First-principles data

the PbF3⁻ + F dissociation channel of electron attachment to an isolated PbF4 molecule was studied in ωB97M-V//ωB97X-D3(BJ) (remark: not checked against measurements), where its 0 K thermochemical threshold energy equals -1.95 eV. A Ru atom (in O2Ru; bonded to 2 O, and to 2 Ru of the surface) of reacted RuO4 (split into O2Ru (on Ru) and 2 × O (on Ru)) on 0.25 ML O(hcp)/Ru(0001)-(2×2) (coverage = 0.99/nm2) was studied in RPBE ΔSCF on r²SCAN+rVV10 geometries (remark: not checked against measurements; other products may be lower; less sure for a transition metal in a compound), where its Ru 3d5/2 binding energy shift relative to Ru bonded to 4 O in gas-phase RuO4, with the work function of the adsorbate-free surface added equals -8.84 eV. Within r2SCAN, an O vacancy with added NH near the a-HfO2/a-InGaZn4O7 interface (distance from interface 1 into the amorphous InGaZn4O7: 0.6 Å) (remark: one site in one model; the glass itself may hold the carrier; the passivant doesn't stay bonded at the defect; includes a wider rearrangement of the stack; the same calculation in HSE06 missed its lab check) is found to have a thermodynamic transition level ε(+4/0) relative to the valence band maximum of amorphous InGaZn4O7 of 0.45 eV. the reaction Ta(N(CH3)2)* → Ta(CH3NCH2)* + H* on Si-terminated TaSi2(10-12) was studied in optB88-vdW//rev-vdW-DF2 (remark: this method puts whole depositions too far uphill), where its reaction energy for separately adsorbed reactants and products equals 0.15 eV. The reaction O(surface) + 2 HF(g) → 2 F(surface) + H2O(g) on initially bare a-Al2O3 after replacement of 9.9 O/nm² with F (2 F per O replaced) (A = 1.11 nm² per surface cell) was studied in (RPA+rSE)@PBEsol//r²SCAN+rVV10 (remark: not checked against measurements; a rebuilt layer, which a real surface needn't reach; one patch of a glass that a learned potential made; the slab may be too thin), where its average ΔE of reaction over the coverage range from zero to the present coverage equals -1.81 eV. Within RPBE on r²SCAN geometries, K_i in amorphous Ta4N5 (largest-void insertion with ionic relaxation, mean of the per-site values) (remark: the same calculation in r2SCAN missed its lab check; a learned potential made the glass; single hops understate the barrier to diffusion) is found to have an energy barrier of the most facile single hop of 3.45 eV and a solution energy at the easiest hop's saddle against bulk K of 4.89 eV. an adlayer of atomic I on Hf/N-terminated HfN(100) (1.03 nm² cell) was studied in optB88-vdW//rev-vdW-DF2 (remark: not checked against measurements; the program warned about an electronic state), where its E_form per adsorbate (mean, 1.0 nm⁻², I2(g) reference) equals -2.71 eV, its E_form per adsorbate (mean, 1.9 nm⁻², I2(g) reference) equals -2.63 eV, its E_form per adsorbate (mean, 2.9 nm⁻², I2(g) reference) equals -2.57 eV, its E_form per adsorbate (mean, 3.9 nm⁻², I2(g) reference) equals -2.53 eV, its E_form per adsorbate (mean, 4.9 nm⁻², I2(g) reference) equals -2.52 eV and its E_form per adsorbate (mean, 5.8 nm⁻², I2(g) reference) equals -2.35 eV. Within PBE0-D3(BJ) on r²SCAN+rVV10 geometries, the reaction Si-N + H2O → Si-OH + H-N of one molecule with one Si-N bond in Si-rich hydrogenated amorphous silicon nitride (a-SiN:H, 13 at.% H, Si52N56H16 supercell) (one typical 1.75 Å Si–N bond, bonded neighbours: 1 H and 3 N for the target Si, 3 Si for the outgoing N, whose back-bonds lie at 108° and 125° to the bond) (remark: the glass is a bond-switching model) is found to have a calculated zone-centre energy gap of the cell prior to the molecule's arrival of 3.99 eV and a calculated zone-centre energy gap of the cell before the neighbouring molecule reacts of 3.97 eV.